Calculations on Al1 Ga1 N3 Sc1 (P6_3mc, no. 186) with LAK yield a calculated band gap of 3.7 eV.
Calculations on Cd1 Hf1 O3 (R-3, no. 148) with PET-OMAD-S (machine-learned potential) yield a volume of 13 Å³ per atom.
Calculations on Ba2CoAgC (P4/mmm) (at 6 GPa) with r²SCAN (remark: without LO-TO splitting) yield a highest zone-center phonon frequency of 749 cm⁻¹.
Calculations on B1 Ni3 Zr1 (Pm-3m, no. 221) with r²SCAN yield a formation energy of -0.3 eV per atom.
Calculations on Cd1 In1 Mn1 (Pmmm, no. 47) with r²SCAN yield a formation energy of 0.0 eV per atom.
With PBEsol, we obtain for Ca2Cu3Si (R-3m) a resistivity times mean free path, ρλ (in the basal plane) of 15.80 10⁻¹⁶ Ω m², a resistivity times mean free path, ρλ (along c) of 9.818 10⁻¹⁶ Ω m², a Poisson's ratio (Hill average) of 0.278, a longitudinal speed of sound in a polycrystal of 5.214 km/s, a transverse speed of sound in a polycrystal of 2.890 km/s and an elastic Debye temperature of 376.0 K.
Calculations on O1 Sc1 Y3 (Pm-3m, no. 221) with HSE06 (remark: doubtful: it includes the strain energy of another functional's geometry) yield a formation energy of -1.1 eV per atom.
With PBEsol, we obtain for Ag2 As1 Ni3 (R-3m, no. 166) a lowest optical phonon at the zone centre (negative if imaginary) of 83.35 cm⁻¹, a resistivity from phonons at 300 K (in the basal plane) of 25.23 μΩ cm, a resistivity from phonons at 300 K (along c) of 22.25 μΩ cm, an electron-phonon coupling constant λ of 0.288 and an electrons' mean free path at 300 K of 5.759 nm.